First-principles data

| Formula | Symmetry | lab value | Functional | Result |
|---|---|---|---|---|
| Fr2RbV3F12 | R-3 | - | r2SCAN+U shifted to the HSE06 gap | n_o(589 nm) 1.55; index of refraction for c-polarized light (589 nm) 1.58 |
| C12H4Br4O2 | P21/c | - | r2SCAN+rVV10 shifted to the HSE06 gap | refractive index n for 589 nm light polarised at 26° to the c axis 0.33; b-axis refractive index at 589 nm 0.14; index of refraction at 589 nm along a principal axis tilted 12° from a 2.42 |
| Sc2(SeO3)(SeO4)(TeO3) | P21/c | - | r2SCAN shifted to the HSE06 gap | refractive index along c* at a wavelength of 589 nm 1.80; b-axis refractive index at 589 nm 1.91; RI at 589 nm (along a) 1.92 |
| CaCl6CsPm | P-31c | - | r2SCAN+rVV10 shifted to the HSE06 gap | n_o(589 nm) 1.64; index of refraction for c-polarized light (589 nm) 1.63 |
| CCrF5O3Sr2 | P21/c | - | r2SCAN+U shifted to the HSE06 gap | b-axis refractive index at 589 nm 1.52; index of refraction at 589 nm along a principal axis tilted 33° from a 1.59; refractive index n for 589 nm light polarised at 48° to the c axis 1.62 |
| AsAuFr2 | Cmcm | - | r2SCAN+rVV10 shifted to the HSE06 gap | RI at 589 nm (along a) 2.70; b-axis refractive index at 589 nm 3.42; index of refraction for c-polarized light (589 nm) 3.53 |
| C13H18N2O2S | P-1 | - | r2SCAN+rVV10 shifted to the HSE06 gap | refractive index n for 589 nm light polarised at 43° to the c axis 1.70; index of refraction at 589 nm along a principal axis tilted 35° from a 1.77; RI at 589 nm (vibration direction 16° from b) 1.80 |
| Fr4O5Te | I4 | - | r2SCAN+rVV10 shifted to the HSE06 gap | n_o(589 nm) 1.90; index of refraction for c-polarized light (589 nm) 1.83 |
| KRb3S8W2 | P-3m1 | - | r2SCAN+rVV10 shifted to the HSE06 gap | n_o(589 nm) 2.29; index of refraction for c-polarized light (589 nm) 2.33 |
| Er2K3LaS6 | C2/m | - | r2SCAN+rVV10 shifted to the HSE06 gap | refractive index along c* at a wavelength of 589 nm 2.16; b-axis refractive index at 589 nm 2.29; RI at 589 nm (along a) 2.29 |
| Cl6NaOs | R-3 | - | r2SCAN+rVV10 shifted to the HSE06 gap | n_o(589 nm) 2.69; index of refraction for c-polarized light (589 nm) 2.70 |
| FeO6SnW | C2/c | - | r2SCAN+U shifted to the HSE06 gap | index of refraction for c-polarized light (589 nm) 2.46; refractive index at 589 nm normal to the bc plane 2.47; b-axis refractive index at 589 nm 2.89 |
| C11H19NO8 | P21 | - | r2SCAN+rVV10 shifted to the HSE06 gap | refractive index n for 589 nm light polarised at 26° to the c axis 1.62; b-axis refractive index at 589 nm 1.66; index of refraction at 589 nm along a principal axis tilted 21° from a 1.66 |
| C10H8O2 | P-1 | - | r2SCAN+rVV10 shifted to the HSE06 gap | index of refraction at 589 nm along a principal axis tilted 31° from a 1.64; refractive index n for 589 nm light polarised at 10° to the c axis 1.89; RI at 589 nm (vibration direction 32° from b) 2.06 |
| silver orthovanadate | I-42m | - | r2SCAN shifted to the HSE06 gap | n_o(589 nm) 2.26; index of refraction for c-polarized light (589 nm) 2.30 |
| C19H18O | C2 | - | r2SCAN+rVV10 shifted to the HSE06 gap | refractive index n for 589 nm light polarised at 38° to the c axis 1.81; index of refraction at 589 nm along a principal axis tilted 49° from a 2.03; b-axis refractive index at 589 nm 2.09 |
| YTaON2 | P1 | - | r2SCAN shifted to the HSE06 gap | RI at 589 nm (vibration direction 41° from b) 2.75; index of refraction at 589 nm along a principal axis tilted 26° from a 2.87; refractive index n for 589 nm light polarised at 53° to the c axis 2.96 |
| Rb3SmTe6Tm2 | C2/m | - | r2SCAN+rVV10 shifted to the HSE06 gap | refractive index along c* at a wavelength of 589 nm 2.56; b-axis refractive index at 589 nm 2.83; RI at 589 nm (along a) 2.83 |
| LaPrS4Tl2 | P2/m | - | r2SCAN+rVV10 shifted to the HSE06 gap | RI at 589 nm (along a) 2.74; b-axis refractive index at 589 nm 2.74; refractive index along c* at a wavelength of 589 nm 2.75 |
| Na2Ca3Cl8 | C2/m | - | r2SCAN+rVV10 shifted to the HSE06 gap | refractive index at 589 nm nearly normal to the bc plane 1.63; refractive index n for 589 nm light polarised at 7° to the c axis 1.64; b-axis refractive index at 589 nm 1.64 |
| B3ClO9Sr5 | C2221 | - | r2SCAN shifted to the HSE06 gap | RI at 589 nm (along a) 1.72; b-axis refractive index at 589 nm 1.71; index of refraction for c-polarized light (589 nm) 1.71 |
| C11H13N5O4S | P-1 | - | r2SCAN+rVV10 shifted to the HSE06 gap | RI at 589 nm (vibration direction 28° from b) 1.62; refractive index n for 589 nm light polarised at 23° to the c axis 1.78; index of refraction at 589 nm along a principal axis tilted 41° from a 2.01 |
| ScPaGe2O8 | I-4m2 | - | r2SCAN shifted to the HSE06 gap + spin-orbit coupling | n_o(589 nm) 1.97; index of refraction for c-polarized light (589 nm) 2.04 |
| BrI2NbO | C2 | - | r2SCAN+rVV10 shifted to the HSE06 gap | b-axis refractive index at 589 nm 2.96; refractive index n for 589 nm light polarised at 48° to the c axis 3.20; index of refraction at 589 nm along a principal axis tilted 19° from a 3.75 |
| BiK3O6Sr2 | C2/m | - | r2SCAN shifted to the HSE06 gap | refractive index along c* at a wavelength of 589 nm 1.87; RI at 589 nm (along a) 1.93; b-axis refractive index at 589 nm 1.93 |
| antimony trisulfide | P-1 | - | r2SCAN+rVV10 shifted to the HSE06 gap | refractive index n for 589 nm light polarised at 47° to the c axis 2.91; index of refraction at 589 nm along a principal axis tilted 46° from a 2.94; refractive index n for 589 nm light polarised at 45° to the c axis 2.99 |
| CaCdF6Fe | P42nm | - | r2SCAN+U shifted to the HSE06 gap | n_o(589 nm) 1.51; index of refraction for c-polarized light (589 nm) 1.53 |
| F6NiRe | P-1 | - | r2SCAN+U+rVV10 shifted to the HSE06 gap | RI at 589 nm (vibration direction 11° from b) 1.56; refractive index at 589 nm nearly normal to the bc plane 1.56; index of refraction for c-polarized light (589 nm) 1.72 |
| calcium zirconate | Pbam | CaZrO3 (orthorhombic perovskite, Pnma): refractive index 2.05 (at 589 nm, least principal value) | r2SCAN shifted to the HSE06 gap | RI at 589 nm (along a) 2.01; b-axis refractive index at 589 nm 2.03; index of refraction for c-polarized light (589 nm) 2.02 |
| Rb2PdBr4 | P4/mmm | - | r2SCAN+rVV10 shifted to the HSE06 gap | n_o(589 nm) 1.95; index of refraction for c-polarized light (589 nm) 1.65 |
| Am3Mg2O14Sb3 | R-3m | - | r2SCAN shifted to the HSE06 gap | n_o(589 nm) 2.17; index of refraction for c-polarized light (589 nm) 2.03 |
| double half-Heusler Ti2FeNiSb2 | I-42d | - | r2SCAN shifted to the HSE06 gap | n_o(589 nm) 5.82; index of refraction for c-polarized light (589 nm) 6.20 |